Computed values

We ran GGA-PBEsol on BaMg2As2 in #164 (fixed BaMg2Sb2 cell) and found that its average electron effective mass is 0.08 m_e.
When wurtzite beryllia (at 6 gigapascals) is calculated with TASK, the average electron effective mass is 0.59 m_e.
When sphalerite-type cadmium telluride ((001)-plane biaxial strain: +1%) is calculated with PBE+D3(BJ), the average electron effective mass is 0.06 m_e. When unstrained CdTe (F-43m) is measured, the electron mass is 0.11 m_e (density-of-states).
We ran revPBE on lonsdaleite silicon (at 2 gigapascals) and found that its average electron effective mass is 0.28 m_e. In the lab, Si (phase not stated) at ambient pressure shows an electron mass of 0.19 m_e (lowest value of the anisotropic mass).